Simulation summary

[r²SCAN] Sc2HfIr3Ge3 (Amm2): avg. Bader vol. (Sc) = 10.4 Å^3, avg. Bader vol. (Hf) = 13.5 Å^3, avg. Bader vol. (Ir) = 21.3 Å^3, avg. Bader vol. (Ge) = 16.5 Å^3
[r2SCAN+rVV10] C20H19NO4S (P1): avg. Bader vol. (C) = 9.5 Å^3, avg. Bader vol. (H) = 6.4 Å^3, avg. Bader vol. (O) = 17.2 Å^3, avg. Bader vol. (N) = 11.7 Å^3, avg. Bader vol. (S) = 25.1 Å^3
[r²SCAN] Ca2CuO2Cl (R-3m): avg. Bader vol. (Ca) = 12.8 Å^3, avg. Bader vol. (Cu) = 21.1 Å^3, avg. Bader vol. (O) = 16.3 Å^3, avg. Bader vol. (Cl) = 28.8 Å^3
[r²SCAN] Y4RhPt3 (Pmm2): avg. Bader vol. (Y) = 15.2 Å^3, avg. Bader vol. (Rh) = 27.1 Å^3, avg. Bader vol. (Pt) = 29.0 Å^3
[r²SCAN] Ca2Ni3AgAs4 (P-4m2): avg. Bader vol. (Ca) = 13.4 Å^3, avg. Bader vol. (Ni) = 14.2 Å^3, avg. Bader vol. (Ag) = 18.6 Å^3, avg. Bader vol. (As) = 21.3 Å^3
[r²SCAN] Co2FeGa (Fm-3m): avg. Bader vol. (Co) = 11.8 Å^3, avg. Bader vol. (Fe) = 10.6 Å^3, avg. Bader vol. (Ga) = 11.5 Å^3
[r²SCAN] Pr2Fe2O3S2 (I4/mmm): avg. Bader vol. (Pr) = 17.9 Å^3, avg. Bader vol. (Fe) = 10.3 Å^3, avg. Bader vol. (O) = 12.7 Å^3, avg. Bader vol. (S) = 24.8 Å^3
[r²SCAN] Cu3Au2Ge (Cmmm): avg. Bader vol. (Cu) = 11.4 Å^3, avg. Bader vol. (Au) = 18.3 Å^3, avg. Bader vol. (Ge) = 15.4 Å^3
[r²SCAN] Cr2CoB2 (Cmmm): avg. Bader vol. (Cr) = 8.9 Å^3, avg. Bader vol. (Co) = 12.0 Å^3, avg. Bader vol. (B) = 7.7 Å^3
[r²SCAN] SrBiCuS3 (P2_1/m): avg. Bader vol. (Sr) = 18.9 Å^3, avg. Bader vol. (Bi) = 21.3 Å^3, avg. Bader vol. (Cu) = 13.0 Å^3, avg. Bader vol. (S) = 29.1 Å^3
[r2SCAN+rVV10] Dy7C2OI12 (P-1): avg. Bader vol. (Dy) = 16.9 Å^3, avg. Bader vol. (C) = 14.9 Å^3, avg. Bader vol. (O) = 12.3 Å^3, avg. Bader vol. (I) = 47.8 Å^3
[r²SCAN] LaSeF (P-6m2): avg. Bader vol. (La) = 19.7 Å^3, avg. Bader vol. (Se) = 32.4 Å^3, avg. Bader vol. (F) = 12.2 Å^3
[r²SCAN] MgRu2Ga2 (P4/mbm): avg. Bader vol. (Mg) = 6.1 Å^3, avg. Bader vol. (Ru) = 20.3 Å^3, avg. Bader vol. (Ga) = 14.1 Å^3
[r²SCAN] NaLi2TlCl6 (R3): avg. Bader vol. (Na) = 9.2 Å^3, avg. Bader vol. (Li) = 3.8 Å^3, avg. Bader vol. (Tl) = 17.9 Å^3, avg. Bader vol. (Cl) = 31.7 Å^3
[r²SCAN] V4Zn2CN (P-3m1): avg. Bader vol. (V) = 9.9 Å^3, avg. Bader vol. (Zn) = 17.0 Å^3, avg. Bader vol. (C) = 10.4 Å^3, avg. Bader vol. (N) = 9.6 Å^3
[r2SCAN+rVV10] Ag2SnCl4 (I4_1/amd): avg. Bader vol. (Ag) = 19.7 Å^3, avg. Bader vol. (Sn) = 21.2 Å^3, avg. Bader vol. (Cl) = 26.5 Å^3